{"formula": "Ca₄H₅F₃", "sg": "P4̄3m", "xc": "HSE06", "remark": "doubtful: it includes the strain energy of another functional's geometry", "ΔE_mix vs. Fm3̄m CaF₂ and Fm3̄m CaH₂ [meV per atom]": 6.064}